DFT results

Within r2SCAN, intermetallic Ca₄Ni₃Zn in Pmm2, No. 25 is found to have a B_0 of 43 GPa.
tantalum gold carbide (Ta₂AuC) in R3̄m, No. 166 was studied in r2SCAN, where its NN Ta–C separation equals 2.17 Å and its NN Ta–Au separation equals 2.90 Å.
Cs₂K₂TeO₅ in P4₂/mnm, No. 136 was studied in r2SCAN, where its mean Bader charge on cesium atoms equals 0.86 e, its mean Bader charge on potassium atoms equals 0.83 e, its mean Bader charge on tellurium atoms equals 3.17 e and its mean Bader charge on oxygen atoms equals -1.31 e.
K₂TeClF₅ in P2₁/c, No. 14 was studied in r2SCAN, where its average QTAIM atomic volume of K equals 20.2 Å³, its average QTAIM atomic volume of Te equals 16.8 Å³, its average QTAIM atomic volume of Cl equals 37.4 Å³ and its average QTAIM atomic volume of F equals 15.9 Å³.